Calculated properties

| compound | space group | case | method | remark | result |
|---|---|---|---|---|---|
| (La, Sb) co-doped rutile TiO2 with 1 La and 1 Sb on Ti sites in 8 formula units | - | most stable configuration found, cell and ions fully relaxed, C2 symmetry, ideal rutile axes (a ≤ b) | LDA | not checked against measurements; the rutile cell is partly reconstructed; functionals give different forms of the rutile cell | lattice constant a 4.665 Å; lattice constant b 4.665 Å; lattice constant c 3.117 Å; volume per formula unit 33.86 Å³; largest deviation of a cell angle from 90° 2.9 degrees |
| amorphous Al2O3 with 7.2 OH/nm² | - | reaction O-H* + MoO2Cl2 → O-MoO2Cl* + HCl at a full inhibitor layer of HCOOH (bound by HCOOH + OH* → CHO2* + H2O; 4.5 per nm²), less one molecule per cell,, 1.11 nm² supercell | rev-vdW-DF2//r2SCAN+rVV10 | not checked against measurements; one patch of a glass that a learned potential made; the slab has a lower form | reaction energy (from the separated reactants to the adsorbed products) 0.04 eV; reaction energy (from the separated reactants to the separated products) 0.51 eV |
| aqueous cleavage of the B-O bond of [B(OH)3-OH]⁻ by H2O2 (keeping its O-O bond) | - | dissociative reaction path, 1 M etchant, 3 added explicit waters | ωB97M-V/SMD//B3LYP-D4 | this method missed its lab check | Gibbs energy barrier at 25 °C (largest rise from the reactants or any minimum reached first) 48.4 kJ/mol; log10 of the Eyring rate per bond in s⁻¹ (25 °C, 1 mol/L of etchant) 4.3; log10 of the second-order Eyring rate constant per bond in L mol⁻¹ s⁻¹ (25 °C, dilute limit) 4.3 |
| monoclinic hafnia | P2_1/c, #14 | arsenic on the oxygen site, charge 0, spin 1/2, on the O site with 3 Hf at a mean 2.08 Å, about C1 symmetry, nucleus: O with 3 Hf at 2.02 to 2.27 Å, 2.64 Å from the atom with the most spin | PBEsol on HSE06 geometries | this charge is never the stable one | isotropic ¹⁷O hyperfine coupling a -15.0 MHz; axial ¹⁷O hyperfine coupling b (A∥ = a + 2b) -11.3 MHz; quadrupole coupling eQVzz/h of ¹⁷O 0.42 MHz; net spin on the atom (in its Voronoi cell) 0.076 electrons |
| splitting of adsorbed HN(CH3)2 into adsorbed N(CH3)2 and one hydrogen adatom on the nitrogen-terminated (10-11) plane of epsilon-phase TaN | - | - | optB88-vdW//rev-vdW-DF2 | not checked against measurements | reaction energy (each species adsorbed separately) -0.91 eV |
| amorphous SiO2 with 4.1 Si-CH3 groups/nm² | - | O atom (in a molecule with no bond to the surface; bonded to H and C; donating an H bond to O) of intact adsorbed hexafluoroacetylacetone (enol), areal coverage of 0.69 per square nanometer | r2SCAN ΔSCF on r2SCAN+rVV10 geometries | its lab check passed, but had no case like this; one small patch, and a learned potential made the glass; at best metastable, as a reacted form is lower | core-level O 1s binding energy (from the vacuum level of the adsorbate-free surface, calibrated to one measured line) 539.14 eV; core-level O 1s binding-energy shift (relative to the substrate's own line) 1.80 eV; initial-state part of the O 1s shift (relative to the substrate's own line) 1.92 eV; final-state (screening) part of the O 1s shift (relative to the substrate's own line) -0.12 eV |
| reaction CH3N(CH)CH2* + O* → CH3N(CH)CH* + OH* on the Mo(110) surface | - | - | optB88-vdW//rev-vdW-DF2 | not checked against measurements | reaction energy (each species adsorbed separately) 0.77 eV |
| glassy InGaZnO4 | - | O atom (of those within 4 Å) whose 1s level changes most at an O vacancy holding one H (charge -1; with two electrons trapped on metals) | r2SCAN ΔSCF | not checked against measurements; a learned potential made the glass; without the cell's charged background, about 0.2 eV higher per unit of positive charge; some sites may ionize in a larger cell; some sites aren't minima in HSE06; some sites include a lasting rearrangement of the glass; most sites are probably less stable than at charge +1 | core-level O 1s binding-energy shift (relative to its element's mean in the defect-free film, mean over 47 sites) -0.44 eV; core-level O 1s binding-energy shift (relative to its element's mean in the defect-free film, lowest of 47 sites) -1.25 eV; core-level O 1s binding-energy shift (relative to its element's mean in the defect-free film, highest of 47 sites) 0.90 eV; core-level O 1s binding-energy shift (relative to its element's mean in the defect-free film, mean over the 4 sites where it's bonded to 2 Ga and 1 Zn) -0.18 eV; core-level O 1s binding-energy shift (relative to its element's mean in the defect-free film, mean over the 4 sites where it's bonded to 1 Ga and 2 Zn) -0.67 eV; core-level O 1s binding-energy shift (relative to its element's mean in the defect-free film, mean over the 8 sites where it's bonded to 2 In and 1 Ga) -0.29 eV |
| second transition state in the aqueous cleavage of the Si-O bond of SiF3-OSiH3 (a cluster model of SiO2) by HF2⁻ with NH4⁺ | - | 3 further explicit waters, etchant at 1 mol/L, its parts already together, associative path; at this point: Si-F forms and 3 H transfers | B3LYP-D4/C-PCM | - | Si-O distance (bond to the leaving group) 1.691 Å; magnitude of the imaginary frequency 67 cm-1; Si-F distance (forming bond) 2.535 Å; angle between the forming bond and the bond to the leaving group 80 degrees |
| the gas-phase dissociation Ta(NMe2)4 → Ta(NMe2)3 + NMe2 | - | - | PBE0-D3(BJ)//ωB97X-D3(BJ) | not checked against measurements | bond dissociation energy at 0 K 3.60 eV |
| aqueous conversion of [CoF3(H2O)3] (octahedral, singlet) to [CoF3(H2O)2] (trigonal bipyramidal, quintet) | - | mass-balanced with liquid-phase water | r2SCAN-D4/SMD//B3LYP-D4 with no outer waters | not checked against measurements | standard Gibbs energy change at 25 °C -5.6 kJ/mol |
| clean tungsten (110) surface | - | inhibitor layer of ethanethiol (bound by EtSH → C2H5S* + ½ H2), 1.48 nm² supercell | rev-vdW-DF2//r2SCAN+rVV10 | r2SCAN+rVV10 missed its lab check on layers' densities and losses | reaction energy per added molecule (from 4.7 to 5.4 per nm²) -1.75 eV |